Simulation summary

Q: What does r2SCANh give for Mg40CdZn7N32 (Imm2)?
A: The volume is 12.2 Å³ per atom.

Q: What does HSEsol give for MgZnSn2As4 (I-4)?
A: The volume is 25.9 Å³ per atom.

Task: estimate the HSE result for pyrochlore Y2Hf2O7 (Fd-3m).
Answer: volume 13.0 Å³ per atom

Q: What does r²SCAN give for MgBeO2 (Pna2_1)?
A: The volume is 9.0 Å³ per atom.

Q: What does r2SCAN+rVV10 give for La3AgSnS7 (P6_3)?
A: The volume is 23.6 Å³ per atom.

Task: estimate the r²SCAN result for Ni6GaSi (Fm-3m).
Answer: volume 10.7 Å³ per atom

Q: What does r²SCAN give for Cd4B6O13 (I-43m)?
A: The volume is 10.3 Å³ per atom.

Q: What does GGA-PBEsol give for Ba2IrO4 (I4/mmm)?
A: The volume is 14.9 Å³ per atom.